At the PET-OMAD-S (machine-learned potential) level, HfTi4MoN6 (P4/mmm) shows a min. optical phonon freq. at Γ (imag. as negative) of -109.3 1/cm.

At the PBEsol level, Ca2P2O7 (C2/m) shows a min. optical phonon freq. at Γ (imag. as negative) of 88.06 1/cm.

According to PET-MAD-S 1.6 (machine-learned potential), orthorhombic Ba-Sr-La-Au compound BaSrLa2Au8 (Immm, No. 71) has a min. optical phonon freq. at Γ (imag. as negative) of 31.57 1/cm.

At the PET-OMat-S (machine-learned potential) level, half-Heusler MgPtSb shows a min. optical phonon freq. at Γ (imag. as negative) of 122.9 1/cm.

At the PET-MAD-S 1.6+D3(BJ) (machine-learned potential) level, tetragonal Hg4SeSPo2 (I-4, No. 82) shows a min. optical phonon freq. at Γ (imag. as negative) of 11.56 1/cm.

According to PET-OMAD-S (machine-learned potential), orthorhombic Cu2ZnSiSe2Te2 (Fmm2, No. 42) (uniaxial strain ∥ [001]: +2%) has a min. optical phonon freq. at Γ (imag. as negative) of 56.70 1/cm.

According to PBEsol, orthorhombic Y-Zr-Pd compound YZrPd2 (Amm2, No. 38) has a min. optical phonon freq. at Γ (imag. as negative) of 94.53 1/cm.

At the rVV10 level, triclinic RbVOBr3Cl (P1, No. 1) shows a min. optical phonon freq. at Γ (imag. as negative) of 54.54 1/cm.

At the HSE06 level, tetragonal PtPdGe4 (platinum palladium germanide) (P4/mmm, No. 123) (in the PtPdSn4 lattice) shows a min. optical phonon freq. at Γ (imag. as negative) of 31.14 1/cm.

At the r2SCAN level, KInCl3 (R3) (-0.5% biaxial strain in the (0001) plane) shows a min. optical phonon freq. at Γ (imag. as negative) of 51.14 1/cm, a mean electronic dielectric constant ε∞ of 3.120 and a directionally averaged long-wavelength refractive index of 1.766.

According to PET-MAD-S 1.6 (machine-learned potential), Au2Ag8InSb (C2/m) (at 5 GPa) has a min. optical phonon freq. at Γ (imag. as negative) of 56.49 1/cm.

At the PBEsol level, rhombohedral Ti2Se3 (titanium selenide) (R-3c, No. 167) ((0001) in-plane biaxial strain of +1%) shows a min. optical phonon freq. at Γ (imag. as negative) of 85.48 1/cm.

According to PBEsol, trigonal In4NP2As (P3m1, No. 156) (in the In4NP2Sb lattice) has a min. optical phonon freq. at Γ (imag. as negative) of 39.90 1/cm.

At the PBEsol level, InAl4P5 (Imm2) (+2.25% shear strain between [100] and [001]) shows a min. optical phonon freq. at Γ (imag. as negative) of 71.74 1/cm, a mean electronic dielectric constant ε∞ of 8.786 and a directionally averaged long-wavelength refractive index of 2.964.

At the PET-OMAD-S+D3(BJ) (machine-learned potential) level, CF4 phase II (at 4 GPa) shows a min. optical phonon freq. at Γ (imag. as negative) of 69.88 1/cm.

According to PBEsol, tetragonal Hf-Ir-Ag compound HfIrAg2 (P4/mmm, No. 123) has a min. optical phonon freq. at Γ (imag. as negative) of 87.15 1/cm.